Rb₂K₂ZrPo₄ (#129) / r2SCAN / formation energy from the elements -0.88 eV per atom
Cd₄AlPTe₄ (#4) / r²SCAN+rVV10 / formation energy from the elements -0.50 eV per atom
LiBe₄P₃ (#107) / r2SCAN / formation energy from the elements -0.41 eV per atom
Y₂Co₂Se₅ (#71) / r²SCAN+rVV10 / formation energy from the elements -1.25 eV per atom
Al₂V₂O₇ (#2) / r2SCAN / formation energy from the elements -2.89 eV per atom
TiMn7Ni8Sb8 (F-43m) / r2SCAN / formation energy from the elements -0.41 eV per atom
GaSn₄Sb (#186) / r²SCAN+rVV10 / formation energy from the elements -0.02 eV per atom
GeBN2Cl (P1) / r²SCAN+rVV10 / formation energy from the elements -0.90 eV per atom
Si₃BP₅ (#16) / r²SCAN+rVV10 / formation energy from the elements -0.16 eV per atom
Zr₃Ti₃Cr₆Ge₅Si (#189) / r2SCAN / formation energy from the elements -0.52 eV per atom
Ca₂CoH₄ (#139) / r2SCAN / formation energy from the elements -0.46 eV per atom
Mn₂GaGe (#107) / r2SCAN / formation energy from the elements -0.11 eV per atom
MgHfPt₂Sb₂ (#31) / r²SCAN+rVV10 / formation energy from the elements -0.63 eV per atom
WCu₃ (#2) / r2SCAN / formation energy from the elements 0.07 eV per atom
PtGaSi₂ (#166) / r2SCAN / formation energy from the elements -0.31 eV per atom
Cu3VS3 (C2/m) / r²SCAN+rVV10 / formation energy from the elements -0.53 eV per atom
Cr2Zn (Cmme) / r2SCAN / formation energy from the elements 0.03 eV per atom
Mg₃TeO₅ (#11) / r²SCAN+rVV10 / formation energy from the elements -2.39 eV per atom
LiNb₂VRh₄Sb₃Te (#111) / r2SCAN / formation energy from the elements -0.61 eV per atom
Hf₃V₈Cr (#156) / r2SCAN / formation energy from the elements 0.07 eV per atom
ZnCrTiSe₃S (#25) / r²SCAN+rVV10 / formation energy from the elements -1.09 eV per atom
SrLaIn₄ (#187) / r2SCAN / formation energy from the elements -0.61 eV per atom
Cr₃Pd (#65) / r2SCAN / formation energy from the elements 0.03 eV per atom
K9Ti9SbTe17 (P3m1) / r2SCAN / formation energy from the elements -1.00 eV per atom
NbVO₄F₂ (#14) / r²SCAN+rVV10 / formation energy from the elements -2.87 eV per atom
CuGe₂As₃ (#9) / r2SCAN / formation energy from the elements -0.07 eV per atom
TiCoB (#62) / r2SCAN / formation energy from the elements -0.62 eV per atom
Co₂CuGe₃ (#14) / r2SCAN / formation energy from the elements -0.03 eV per atom
Li₂FeF₄ (#65) / r²SCAN+U / formation energy from the elements -2.69 eV per atom
Zn3In2N4 (R-3m) / r2SCAN / formation energy from the elements -0.02 eV per atom
ScTi₅N₆ (#12) / r2SCAN / formation energy from the elements -1.98 eV per atom
Sc₇Ni₃P₃S₅ (#25) / r2SCAN / formation energy from the elements -1.71 eV per atom